DFT results

According to rVV10, N substituting for Se (next to 1 Ta and 2 W) in Ta2NbWSe8 (Pmm2) (1 in 16) has a density of states within about 0.4 eV of the Fermi level of 0.584 states/eV per atom.
According to PBEsol, neutral oxygen in an interstitial position in Cu$_3$Ag$_4$ (I4mm, No. 107) (35-atom host supercell) has a density of states within about 0.4 eV of the Fermi level of 0.261 states/eV per atom.
At the HISS level, a neutral palladium vacancy (next to 8 Pd, 2 Ta and 2 Te) in Pd$_6$TaTe (P4/mmm, No. 123) (32-atom host supercell) shows a density of states within about 0.4 eV of the Fermi level of 0.333 states/eV per atom.
At the PBEsol level, a substitutional nickel impurity at the cobalt site in Heusler AlCo$_2$Nb (1 out of 16) shows a density of states within about 0.4 eV of the Fermi level of 0.575 states/eV per atom, a spin polarisation near the Fermi level of 10.24 %, a net spin moment of the cell of 14.5 μB and a largest spin moment on one atom of 1.036 μB.
At the SCAN+rVV10 level, Ti3NbC2N2 (Pm) shows a density of states within about 0.4 eV of the Fermi level of 0.344 states/eV per atom.
At the r2SCAN level, CoPtPdCu (P4mm) shows a density of states within about 0.4 eV of the Fermi level of 0.718 states/eV per atom, a spin polarisation near the Fermi level of -53.68 % and a largest spin moment on one atom of 2.218 μB.
According to BEEF-vdW, a neutral Fe vacancy (site 4 of 6) in Fe13Ga9 (C2/m) (44-atom cell) has a density of states within about 0.4 eV of the Fermi level of 0.763 states/eV per atom, a spin polarisation near the Fermi level of -46.23 %, a net spin moment of the cell of 54.02 μB and a largest spin moment on one atom of 2.406 μB.
According to r2SCAN+rVV10, Zr substituting for Co (site 1 of 2) in C14 TaCo2 (P63/mmc) (1 in 24) has a density of states within about 0.4 eV of the Fermi level of 1.204 states/eV per atom, a spin polarisation near the Fermi level of -17.63 %, a net spin moment of the cell of 33.82 μB and a largest spin moment on one atom of 1.716 μB.
At the GAM level, ZnNiBaGe$_2$ (F222, No. 22) shows a density of states within about 0.4 eV of the Fermi level of 0.604 states/eV per atom.
According to HSE03, PdTiMg (P4/nmm, No. 129) (remark: doubtful) has a density of states within about 0.4 eV of the Fermi level of 0.409 states/eV per atom.
At the r2SCAN level, a substitutional zinc impurity at the nickel site in nickel trialuminide (NiAl$_3$) (Pmmm, No. 47) (1 out of 8) shows a density of states within about 0.4 eV of the Fermi level of 0.368 states/eV per atom.
According to r2SCAN-L, V3Mo5 (Im-3m) has a density of states within about 0.4 eV of the Fermi level of 0.682 states/eV per atom.